Q: What does rev-vdW-DF2 give for the SiH3F/HfSi(210) adsorption system (Si-terminated surface, crystal axes chosen so that b < c < a) (remark: this method missed its lab check on binding energies)?
A: The Gibbs adsorption energy within the harmonic approximation at 200 °C and 10 Pa is -0.16 eV, the Gibbs adsorption energy within the harmonic approximation at 300 °C and 10 Pa is 0.09 eV and the Gibbs adsorption energy within the harmonic approximation at 400 °C and 10 Pa is 0.34 eV.

Task: estimate the rev-vdW-DF2//r²SCAN+rVV10 result for the reaction Sr* + 2 F* + 2 pyridine(g) → Sr vacancy + SrF2(py)2(g) (py = pyridine) at a top Sr atom (originally bonded to 7 F) on SrF2(111) slab (1.29 nm² cell) (remark: not checked against measurements).
Answer: total reaction energy per atom removed 4.49 eV

Q: What does r²SCAN on r²SCAN+rVV10 geometries give for a C atom (in C7H19N2Sn; bonded to 3 H and C; one of 2 alike) of the adsorbed product of the step O-H* + Sn(iPr)(NMe2)3 → O-Sn(iPr)(NMe2)2* + HNMe2 on hydroxylated wurtzite ZnO(0001), with 5.6 bridging OH per nm² (coverage 0.92 per nm²) (remark: the slab has an unscreened polarization field; the product may have lower forms)?
A: The ground-state q_Bader(C) is 0.01 e, the Bader charge on C in the core-hole state, including the charge of the hole is -1.11 e and the Bader electrons gained by the adsorbate upon core-hole creation (overestimates the charge transfer) is 0.18.

Task: estimate the DFT (r2SCAN) result for an O interstitial defect complexed with a vacancy on the Al sublattice in Al2Y (No. 227).
Answer: relaxation volume in a 192-site supercell 2.9 Å³, distance from the point-defect atom to the closest aluminum atom 1.80 Å, O–vacancy-centre distance 1.75 Å and Q_Bader(O), defect atom -1.58 e

Task: estimate the r²SCAN+rVV10 result for the band of the Si-N stretch of NH2 bonded to Hf and Si (3 modes per cell) at the reacting site before the step N-H* + N-Hf(NH2)3* → (N)2Hf(NH2)2* + NH3 (earlier: HfCl4 binds at N-H and loses Cl as HCl, then NH3 replaces the grafted group's Cl with NH2, releasing HCl (three times)) on β-Si3N4(0001) with 6.0 NH2/nm² and 6.0 NH/nm² (1.5 nm² cell).
Answer: d_avg of the bonds involved in the stretching mode 1.766 Å, Cartesian IFC between the bonded atoms in the bond direction 15.7 eV/Å² and weight of the assigned motion in the band 48 %

Task: estimate the rev-vdW-DF2 on r²SCAN+rVV10 geometries result for one triplet O2 molecule in a-SnO2 (at one cell's lowest site, centred 2.67 Å from the nearest atom of the undisturbed glass, closest contact O to O 2.63 Å) (remark: not checked against measurements; a learned potential made the glass; the search can miss sites where the gas takes an electron or reacts).
Answer: insertion energy (from the gas phase, negative when bound) 0.01 eV

Q: What does PBEsol on r²SCAN+rVV10 geometries give for a free-standing (001) slab of polar orthorhombic (Pca21) ZrO2 with 6 cation layers (polar axis c, 1×2 cell, with 2 × (OH⁻ added on the positive face and H⁺ added on the negative face), doped with 1 Ba for Zr and 1 O vacancy per 53 Å² cell, dopants in the outermost cation layer at the polarization's positive face) (remark: not checked against measurements; includes a lasting rearrangement of the host; sensitive to the arrangement of H)?
A: The dopant-induced shift in the vacuum-level step ΔE_vac (P+ surface minus P− surface) is 0.25 eV.

Q: What does r²SCAN+rVV10 give for the band of the Hf-O stretch of O bonded to Hf and Zn (mixed with the motion of the slab's own bonds; one mode per cell) at the reacting site after the step Hf-O-H* + ZnEt2 → Hf-O-ZnEt* + C2H6 (earlier: HfCl4 binds at O-H and loses Cl as HCl, then H2O replaces the grafted group's Cl with OH, releasing HCl (three times)) on alpha-cristobalite SiO2 (101) surface carrying 4.9 × 10¹⁴ single silanols/cm² (1.6 nm² cell) (remark: the product may have lower forms)?
A: The d_avg of the bonds involved in the stretching mode is 1.962 Å and the Cartesian IFC between the bonded atoms in the bond direction is 17.5 eV/Å².

Q: What does r²SCAN+rVV10 give for a single Zn adatom on Ru(0001), with a quarter layer of O in hcp hollows (2×2) (unreacted with the surface) (remark: this method missed its lab check; the slab's magnetism may be an artefact)?
A: The adatom adsorption energy vs. free atom, sign chosen so that positive means bound is 1.48 eV.

Q: What does r²SCAN+rVV10 give for P21/c ZrO2 with 6.25% of the cations replaced by Sr and 12.5% by Ta (stress-free, one quasi-random Zr26Ta4Sr2O64 cell)?
A: The mean Ta charge state from Bader partitioning, positive for electron loss is 3.02 e, the mean Zr charge state from Bader partitioning, positive for electron loss is 2.68 e, the mean Sr charge state from Bader partitioning, positive for electron loss is 1.59 e and the mean O charge state from Bader partitioning, positive for electron loss is -1.33 e.

Q: What does rev-vdW-DF2 give for WSe2 (P63/mmc) (2H polytype, in shear on (0001) along [1-100], other stresses relaxed) (remark: the same calculation in r2SCAN+rVV10 missed its lab check)?
A: The ideal shear strength (ISS) taken as the first peak in true stress is 0.50 GPa.

Task: estimate the PBEsol on HSE06 geometries result for interstitial H (charge +1; at the interface; nearest its centre are H at 0.0 Å, O at 1.0 Å and In at 2.6 Å) in a stack of HfO2 on InP(001) (In-term.) (remark: atoms' shifts narrowly missed their lab check; one small model of the interface).
Answer: initial-state Hf 4f BE with the defect minus that without it, for one atom 3.8 Å from the defect center 0.16 eV and initial-state O 1s BE with the defect minus that without it, for one atom 3.8 Å from the defect center 0.19 eV